1. cubic Al3Sc (Pm-3m), L12 structure, in compression along [111], other stresses relaxed: DFT (r2SCAN) distance between the Al-Al neighbours that the load stretches most (at 10% compressive strain) 2.958 Å, distance between the Al-Al neighbours that the load stretches most (at 12% compressive strain) 2.979 Å